A fluorine–sulfur defect pair (F$_\text{O}$–S$_\text{O}$) in α-quartz SiO$_{2}$ (charge 0, spin 1/2, about C1 symmetry, nucleus: O with 2 Si at 1.62 Å, 3.3 Å from the atom with the most spin) was studied in DFT-HSE06 (remark: this charge is never the stable one), where its principal ¹⁷O hyperfine value (smallest in size) equals -5.93 MHz, its principal ¹⁷O hyperfine value (middle in size) equals -5.96 MHz, its principal ¹⁷O hyperfine value (largest in size) equals -9.42 MHz and its core-polarization part of the isotropic ¹⁷O hyperfine coupling equals 0.59 MHz.
Within DFT-HSE06, indium replacing hafnium in polar orthorhombic HfO$_{2}$ (#29) (charge +1, spin 1, about C1 symmetry, nucleus: O with 3 Hf at 2.06 to 2.15 Å, 2.73 Å from the atom with the most spin) (remark: a lower, rearranged state exists; the electron may be partly the host's own) is found to have a principal ¹⁷O hyperfine value (smallest in size) of 0.73 MHz, a principal ¹⁷O hyperfine value (middle in size) of 0.82 MHz, a principal ¹⁷O hyperfine value (largest in size) of -10.9 MHz and a core-polarization part of the isotropic ¹⁷O hyperfine coupling of 3.21 MHz.
Within DFT-HSE06, a germanium–oxygen defect pair (Ge$_\text{Ga}$–O$_\text{i}$) in β-Ga$_{2}$O$_{3}$ (#12) (charge 0, spin 1/2, on the Ga site with 4 O at a mean 1.84 Å, about C1 symmetry, nucleus: O with 1 Ge at 1.80 Å and 2 Ga at 1.92 to 1.94 Å, 2.47 Å from the atom with the most spin) (remark: this charge is never the stable one) is found to have a principal ¹⁷O hyperfine value (smallest in size) of -4.56 MHz, a principal ¹⁷O hyperfine value (middle in size) of -4.65 MHz, a principal ¹⁷O hyperfine value (largest in size) of -20.2 MHz and a core-polarization part of the isotropic ¹⁷O hyperfine coupling of 3.81 MHz.
Within DFT-HSE06, nitrogen replacing oxygen in zircon (ZrSiO$_{4}$) (charge +3, spin 1, about C1 symmetry, nucleus: O with 1 Si at 1.62 Å and 2 Zr at 2.16 to 2.27 Å, 2.53 Å from the atom with the most spin) (remark: this charge is never the stable one; a lower, rearranged state exists) is found to have a principal ¹⁷O hyperfine value (smallest in size) of -3.73 MHz, a principal ¹⁷O hyperfine value (middle in size) of -3.76 MHz, a principal ¹⁷O hyperfine value (largest in size) of -17.8 MHz and a core-polarization part of the isotropic ¹⁷O hyperfine coupling of 3.59 MHz.
Within DFT-HSE06, Os on Ti's site in rutile TiO2 (P42/mnm) (charge 0, spin 1, about D2h symmetry, nucleus: O with 2 Ti at 1.90 to 1.97 Å and 1 Os at 2.01 Å, 2.01 Å from the atom with the most spin, mean of 4 alike) is found to have a principal ¹⁷O hyperfine value (smallest in size) of 2.09 MHz, a principal ¹⁷O hyperfine value (middle in size) of 3.36 MHz, a principal ¹⁷O hyperfine value (largest in size) of -10.2 MHz and a core-polarization part of the isotropic ¹⁷O hyperfine coupling of 2.85 MHz.
An aluminum–silicon defect pair (Al$_\text{Si}$–Si$_\text{Hf}$) in zircon-type HfSiO$_{4}$ (charge -2, spin 1/2, about C1 symmetry, nucleus: O with 2 Si at 1.65 to 1.76 Å and 1 Hf at 2.35 Å, 1.76 Å from the atom with the most spin) was studied in DFT-HSE06, where its principal ¹⁷O hyperfine value (smallest in size) equals -79.1 MHz, its principal ¹⁷O hyperfine value (middle in size) equals -79.3 MHz, its principal ¹⁷O hyperfine value (largest in size) equals -102 MHz and its core-polarization part of the isotropic ¹⁷O hyperfine coupling equals 4.62 MHz.
Ni on Zr's site in monoclinic ZrO2 (P21/c) (charge +1, spin 1/2, about C1 symmetry, nucleus: O with 1 Ni at 1.87 Å and 3 Zr at 2.19 to 2.32 Å, 3.8 Å from the atom with the most spin) was studied in DFT-HSE06 (remark: a lower, rearranged state exists), where its principal ¹⁷O hyperfine value (smallest in size) equals 3.35 MHz, its principal ¹⁷O hyperfine value (middle in size) equals 3.94 MHz, its principal ¹⁷O hyperfine value (largest in size) equals 10.0 MHz and its core-polarization part of the isotropic ¹⁷O hyperfine coupling equals -1.65 MHz.
Nickel in an interstitial position in alpha-Al$_{2}$O$_{3}$ (#167) (charge -1, spin 1/2, about C1 symmetry, nucleus: O with 3 Al at 1.82 to 1.90 Å and 1 Ni at 1.97 Å, 1.97 Å from the atom with the most spin) was studied in DFT-HSE06 (remark: this charge is never the stable one), where its principal ¹⁷O hyperfine value (smallest in size) equals -159 MHz, its principal ¹⁷O hyperfine value (middle in size) equals -160 MHz, its principal ¹⁷O hyperfine value (largest in size) equals -221 MHz and its core-polarization part of the isotropic ¹⁷O hyperfine coupling equals 14.7 MHz.
An aluminum–germanium defect pair (Al$_\text{Y}$–Ge$_\text{Y}$) in C-type Y$_{2}$O$_{3}$ (charge 0, spin 1/2, on the Y site with 6 O at a mean 2.28 Å and the Y site with 6 O at a mean 2.28 Å, about C1 symmetry, nucleus: O with 3 Y at 2.17 to 2.25 Å, 2.58 Å from the atom with the most spin) was studied in DFT-HSE06 (remark: this charge is never the stable one), where its principal ¹⁷O hyperfine value (smallest in size) equals -31.5 MHz, its principal ¹⁷O hyperfine value (middle in size) equals -31.5 MHz, its principal ¹⁷O hyperfine value (largest in size) equals -61.1 MHz and its core-polarization part of the isotropic ¹⁷O hyperfine coupling equals 7.73 MHz.
N on O's site next to W on Hf's site in HfZrO4 (Pc) (polar orthorhombic phase, Hf and Zr in alternate (001) planes, charge 0, spin 1/2, on the O site with 2 Hf and 1 Zr at a mean 2.11 Å, about C1 symmetry, nucleus: O with 1 Hf at 2.02 Å and 2 Zr at 2.03 to 2.14 Å, 2.77 Å from the atom with the most spin) was studied in DFT-HSE06, where its principal ¹⁷O hyperfine value (smallest in size) equals -18.6 MHz, its principal ¹⁷O hyperfine value (middle in size) equals -18.8 MHz, its principal ¹⁷O hyperfine value (largest in size) equals -26.0 MHz and its core-polarization part of the isotropic ¹⁷O hyperfine coupling equals 1.39 MHz.
Within DFT-HSE06, Li on Mg's site next to Na on Mg's site in MgO (Fm-3m) (charge 0, spin 1, about C2v symmetry, nucleus: O with 5 Mg at 2.07 to 2.13 Å and 1 Li at 2.11 Å, 3.02 Å from the atom with the most spin, mean of 2 alike) (remark: HSE06, which gave the structure, may spread the hole too far) is found to have a principal ¹⁷O hyperfine value (smallest in size) of -0.43 MHz, a principal ¹⁷O hyperfine value (middle in size) of 2.23 MHz, a principal ¹⁷O hyperfine value (largest in size) of -16.5 MHz and a core-polarization part of the isotropic ¹⁷O hyperfine coupling of 5.88 MHz.
An arsenic–hydrogen defect pair (As$_\text{Ge}$–H$_\text{i}$) in tetragonal GeO$_{2}$ (charge +1, spin 1/2, about C1 symmetry, nucleus: O with 2 Ge at 1.87 to 1.90 Å and 1 As at 1.97 Å, 1.97 Å from the atom with the most spin) was studied in DFT-HSE06 (remark: this charge is never the stable one), where its principal ¹⁷O hyperfine value (smallest in size) equals -96.2 MHz, its principal ¹⁷O hyperfine value (middle in size) equals -97.1 MHz, its principal ¹⁷O hyperfine value (largest in size) equals -137 MHz and its core-polarization part of the isotropic ¹⁷O hyperfine coupling equals 9.21 MHz.
Within DFT-HSE06, a nitrogen–silicon defect pair (N$_\text{O}$–Si$_\text{La}$) in A-type La$_{2}$O$_{3}$ (charge +1, spin 1/2, on the O site with 6 La at a mean 2.73 Å, about Cs symmetry, nucleus: O with 4 La at 2.33 to 2.41 Å, 3.0 Å from the atom with the most spin, mean of 2 alike) (remark: this charge is never the stable one) is found to have a principal ¹⁷O hyperfine value (smallest in size) of 0.55 MHz, a principal ¹⁷O hyperfine value (middle in size) of 0.87 MHz, a principal ¹⁷O hyperfine value (largest in size) of -1.92 MHz and a core-polarization part of the isotropic ¹⁷O hyperfine coupling of 0.44 MHz.
Within DFT-HSE06, scandium replacing silicon in sinoite (Si$_{2}$N$_{2}$O) (charge 0, spin 1/2, about C1 symmetry, nucleus: O with 2 Si at 1.62 to 1.64 Å, 2.7 Å from the atom with the most spin) is found to have a principal ¹⁷O hyperfine value (smallest in size) of 0.23 MHz, a principal ¹⁷O hyperfine value (middle in size) of 0.33 MHz, a principal ¹⁷O hyperfine value (largest in size) of -15.7 MHz and a core-polarization part of the isotropic ¹⁷O hyperfine coupling of 4.14 MHz.
Within DFT-HSE06, Ni on Sn's site in rutile SnO2 (P42/mnm) (charge -1, spin 3/2, about D2h symmetry, nucleus: O with 1 Ni at 2.03 Å and 2 Sn at 2.03 to 2.04 Å, 2.03 Å from the atom with the most spin, mean of 4 alike) (remark: the ground state is unsure) is found to have a principal ¹⁷O hyperfine value (smallest in size) of -13.3 MHz, a principal ¹⁷O hyperfine value (middle in size) of -15.9 MHz, a principal ¹⁷O hyperfine value (largest in size) of -31.9 MHz and a core-polarization part of the isotropic ¹⁷O hyperfine coupling of 5.20 MHz.
Osmium replacing gallium in monoclinic InGaZnO$_{4}$ (#10) (Ga and Zn ordered in rows, charge 0, spin 3/2, about Cs symmetry, nucleus: O with 1 Ga at 1.84 Å, 1 Os at 1.96 Å and 1 Zn at 2.03 Å, 1.96 Å from the atom with the most spin, mean of 2 alike) was studied in DFT-HSE06, where its principal ¹⁷O hyperfine value (smallest in size) equals -6.17 MHz, its principal ¹⁷O hyperfine value (middle in size) equals -14.5 MHz, its principal ¹⁷O hyperfine value (largest in size) equals -18.4 MHz and its core-polarization part of the isotropic ¹⁷O hyperfine coupling equals 5.87 MHz.
Within DFT-HSE06, Cu on Zn's site next to Si on Zn's site in wurtzite ZnO (P63mc) (charge +2, spin 1/2, about C1 symmetry, nucleus: O with 1 Cu at 1.89 Å and 3 Zn at 1.95 to 2.03 Å, 1.89 Å from the atom with the most spin) is found to have a principal ¹⁷O hyperfine value (smallest in size) of -2.33 MHz, a principal ¹⁷O hyperfine value (middle in size) of -2.96 MHz, a principal ¹⁷O hyperfine value (largest in size) of -35.4 MHz and a core-polarization part of the isotropic ¹⁷O hyperfine coupling of 8.56 MHz.